Calculated properties

1. monoclinic HfO2 (P21/c), Mg on Hf's site next to W on Hf's site, charge -2, spin 1, about C1 symmetry, nucleus: Hf with 7 O at 2.04 to 2.24 Å, 3.42 Å from the atom with the most spin: DD-PBE0 on HSE06 geometries (remark: hardly checked against measurements for such a metal; the isotropic part lacks core polarization) isotropic hyperfine coupling constant of ¹⁷⁷Hf 5.35 MHz, ¹⁷⁷Hf anisotropic hyperfine parameter b (A∥ = a + 2b) 0.17 MHz